1. H loss from cyclo[CH(CH2CH3)CH2CH2CH2CH2]* to the surface, giving cyclo[C(CH2CH3)CH2CH2CH2CH2]* + H*, on Ru(10-11): RPBE//rev-vdW-DF2 TS energy vs. gas-phase reactant 1.33 eV
2. HCOOH(a) → COOH(a) + H(a) on the Mo(110) surface with a preadsorbed bromine density of 5.3 atoms/nm², supercell area of 1.12 nm²: rev-vdW-DF2 (remark: this method missed its lab check on clean surfaces' barriers; the barrier may be too high, as the path starts above the reactants' lowest state; the layer rearranges into a higher form than its reference, and a lower one may exist; any barrier to entering the layer is left out) TS energy vs. gas-phase reactant -0.64 eV